Computed values

Ba2N2At (C2/c, #15)
functional: PET-MAD-S 1.6 (machine-learned potential)
mean atomic volume: 28.5 A^3/atom

CdI2-type nickel dioxide, substitutional titanium on the nickel site (TiNi), site fraction 1/9
functional: optB88-vdW
remark: doubtful: it includes the strain energy of another functional's geometry
substitutional energy: -6.13 eV

W4Mo3 (R3m, #160), (11-20) surface plane, 8.9 Å thick
functional: r2SCAN
vacuum work function: 4.79 eV

Mg3RhAg2 (P-3m1), (10-10) surface, 7.8 Å film
functional: HSE06
vacuum work function: 3.80 eV

Co2PtTe6 (P-31m, #162)
functional: HISS
near-Fermi-level density of states (DOS, window half-width ≈ 0.2 eV): 0.309 states/eV per atom

lithium niobite (LiNbO2) (P63/mmc, #194), substitutional sodium on the niobium site (NaNb), site fraction 1/8
functional: SCAN+rVV10
remark: doubtful: it includes the strain energy of another functional's geometry
substitutional energy: 3.13 eV

Na2AuCoO4 (Amm2), (010) surface, 9.0 Å film
functional: r2SCAN
remark: not the ground state
γ_surf: 0.31 J m-2

ordered Zr0.5Ti0.5Se2 (P2/m, #10), substitutional tungsten on the titanium site (WTi), site fraction 1/4
functional: HISS
near-Fermi-level density of states (DOS, window half-width ≈ 0.4 eV): 0.148 states/eV per atom

Ga2Al3 (R-3m), Zn substituting for Al (next to 6 Al and 6 Ga), 1 in 21
functional: PBEsol
substitutional energy: 0.10 eV

ZrSn4S7Se3 (P3m1, #156), substitutional arsenic on the selenium site (AsSe) (site 1 of 3), site fraction 1/9
functional: LDA
remark: doubtful: it includes the strain energy of another functional's geometry
substitutional energy: 1.57 eV

Pt8Ge (I4/mmm, #139), (001) surface plane, 7.9 Å thick
functional: HSE06
vacuum work function: 5.52 eV

AgHg2InTe4 (I-42m), Al substituting for Hg, 1 in 8
functional: PBEsol
calculated highest occupied to lowest unoccupied eigenvalue gap: 0.000 eV

TaCo2 (Fd-3m, #227), substitutional rhenium on the tantalum site (ReTa), site fraction 1/8
functional: PBEsol+DMFT
maximum PM-phase persistent d-shell moment: 0.262 μ_B
max. d-shell μ_inst: 1.480 μ_B

trinickel phosphide (Ni3P), thin (001)-oriented layer, thickness ~10 Å, Co replacing the outermost Ni atoms
functional: HSE06
remark: doubtful
vacuum work function: 3.35 eV

CoNi3Ge2Si2 (Amm2, #38), substitutional platinum on the cobalt site (PtCo), site fraction 1/4
functional: r2SCAN
substitutional energy: -0.47 eV

Sr3Mg2 (P4/mbm, #127), substitutional calcium on the strontium site (CaSr) (4-fold site), site fraction 1/18
functional: r2SCAN
near-Fermi-level density of states (DOS, window half-width ≈ 0.4 eV): 0.966 states/eV per atom